Calculated properties

Compound	Symmetry	Functional	Result
Cu2AgCsBr4	I222	r²SCAN+rVV10	ΔH_f -0.8 eV/atom
GaZn2Mg	Cmcm	r2SCAN meta-GGA	elastic shear modulus 39.8 GPa; Young's modulus 101 GPa; Poisson's ratio (μ) 0.27; calculated density 5.57 g cm⁻³; B 71.5 GPa; universal anisotropy index A^U 0.54
AgLi3Br4	Pmn2_1	r²SCAN+rVV10 shifted to the HSE06 gap	n(0) 1.74; high-frequency relative permittivity 3.04; n(589 nm) 1.77; birefringence in the long-wavelength limit 0.007; birefringence Δn at 589 nm 0.008; ν_d 34
AlAu5Mn	P4/mmm	r2SCAN meta-GGA	elastic modulus c11 163 GPa; elastic modulus c12 102 GPa; elastic modulus c13 119 GPa; elastic modulus c33 161 GPa; elastic modulus c44 44.8 GPa; elastic modulus c66 17.0 GPa
Y5Pd4Al	P4/mmm	r2SCAN meta-GGA	bare Drude plasma energy 4.70 eV; lowest bare plasma energy over all polarisations 3.60 eV; first (lowest) plasmon energy 11.42 eV; plasmonic figure of merit −ε′/ε″ at 633 nm 0.22; opaque-surface solar absorptance α_sol 41 %; VLT (10 nm film) 37 %
PaPu2Zn6	R-3m	r2SCAN meta-GGA	ε_1 at 633 nm -3.2; imaginary part of the relative permittivity at 633 nm 32
Sb2(PO4)3	R-3	r2SCAN meta-GGA	m_e* in the ab plane 1.8 m0; m_e* along c 2.3 m0
Sr2HoOsO6	C2/m	r2SCAN meta-GGA	absolute local spin moment on Os with SOC included and 4f moments omitted 1.33 Bohr magnetons
Rh3Ca3Si2	Pnma	r2SCAN meta-GGA	resistivity–mean free path product along the worst axis 48.1 ×10⁻¹⁶ Ω m²
GaCoSc2	Fm-3m	r2SCAN meta-GGA	ε_2 at 0.5 eV excluding the intraband (Drude) term 50; ε_2 at 0.75 eV excluding the intraband (Drude) term 29; ε_2 at 1 eV excluding the intraband (Drude) term 34; ε_2 at 1.25 eV excluding the intraband (Drude) term 20; ε_2 at 1.5 eV excluding the intraband (Drude) term 15; ε_2 at 2 eV excluding the intraband (Drude) term 21
MnNb3Te6	P6322	r²SCAN+rVV10	mean Bader charge on manganese atoms 0.96 e; mean Bader charge on niobium atoms 1.14 e; mean Bader charge on tellurium atoms -0.73 e
Sn2MgNa2Se6	C2/m	r²SCAN+rVV10	mean Bader charge on sodium atoms 0.86 e; mean Bader charge on magnesium atoms 1.68 e; mean Bader charge on tin atoms 1.43 e; mean Bader charge on selenium atoms -1.04 e
SrLaAu2	Amm2	r2SCAN meta-GGA	elastic modulus c44 15.5 GPa; elastic modulus c55 23.3 GPa; elastic modulus c66 23.5 GPa
half-Heusler IrHfAs	-	r2SCAN meta-GGA	average Bader volume of Hf 13.7 Å³; average Bader volume of Ir 22.7 Å³; average Bader volume of As 20.2 Å³
Pt8Y3Sr	P3m1	r2SCAN meta-GGA	optical absorption per unit volume of a small spherical particle in water between 400 and 700 nm 14 μm²/μm³; optical absorption per unit volume of a small spherical particle in water between 700 and 1350 nm 4.7 μm²/μm³
LaScCu10	Pmmm	r2SCAN meta-GGA	R at λ = 450 nm 48 %; R at λ = 550 nm 52 %; R at λ = 633 nm 57 %; R at λ = 650 nm 59 %